First-principles data

crystal, space group, system, functional, cell volume per atom [Å3/atom]
SrAgSF, No. 129, -1.2% strain applied along the [001] axis, PET-OMAD-S (machine-learned potential), 18